Calculated properties

## BaRu2O6 (P-31m), (10-11) slab
r2SCAN meta-GGA results
surface energy: 0.75 J/m2

## dolomite-type BaTi(BO3)2, (10-17) slab
r2SCAN meta-GGA results
surface energy: 0.68 J/m2

## elpasolite Cs2LiYCl6 (Fm-3m), (3 3 1) slab
r²SCAN+rVV10 results
surface energy: 0.34 J/m2

## LuInO3 (P6_3cm), (21-30) slab
r2SCAN meta-GGA results
surface energy: 1.14 J/m2

## Na2SrSiS4 (I-42m), (1 0 0) slab
r2SCAN meta-GGA results
surface energy: 0.38 J/m2

## MoCoSi (Pnma), (013) surface
r2SCAN meta-GGA results
surface energy: 2.62 J/m2

## cubic antiperovskite Mg3SbN, (1 0 0) slab
r2SCAN meta-GGA results
surface energy: 1.03 J/m2

## antifluorite Na2Se, (1 1 0) slab
r²SCAN+rVV10 results
surface energy: 0.43 J/m2

## kolbeckite (ScPO4·2H2O), (1 0 -1) slab
r²SCAN+rVV10 results
surface energy: 0.67 J/m2

## VRh8 (I4/mmm), (110) surface
r2SCAN meta-GGA results
surface energy: 2.46 J/m2

## ZrTi2 (P6/mmm), (0001) slab
r2SCAN meta-GGA results
surface energy: 1.97 J/m2

## FeIr4 (I4/m), (2 3 1) slab
r2SCAN meta-GGA results
surface energy: 2.68 J/m2

## AgAlTe2 (I-42d), (1 0 2) slab
r2SCAN meta-GGA results
surface energy: 0.37 J/m2

## LaPtCuGe2 (P4/nmm), (101) surface
r2SCAN meta-GGA results
surface energy: 1.23 J/m2

## infinite-layer CaCuO2, (1 1 2) slab
r2SCAN meta-GGA results
surface energy: 1.11 J/m2

## Sr2CrSbO6 (C2/m), (11-2) surface
r²SCAN+U results
surface energy: 1.34 J/m2

## CaAuP (P6_3/mmc), (11-24) slab
r2SCAN meta-GGA results
surface energy: 0.79 J/m2

## Sc2Mn3Cu9Sb7 (P-6), (21-30) slab
r2SCAN meta-GGA results
surface energy: 0.54 J/m2

## Ti3Mo3B4 (Amm2), (0 0 1) slab
r2SCAN meta-GGA results
surface energy: 3.37 J/m2

## Y2IrO6 (P2_12_12_1), (0 1 1) slab
r2SCAN meta-GGA results
surface energy: 1.19 J/m2

## PtIn (C2/m), (3 1 -1) slab
r2SCAN meta-GGA results
surface energy: 1.15 J/m2

## NaAlS2 (I-42d), (1 0 1) slab
r²SCAN+rVV10 results
surface energy: 0.67 J/m2

## thortveitite-type Sc2Ge2O7 (C2/m), (1 1 1) slab
r2SCAN meta-GGA results
surface energy: 1.13 J/m2

## CaAsP2 (P-1), (010) surface
r2SCAN meta-GGA results
surface energy: 0.46 J/m2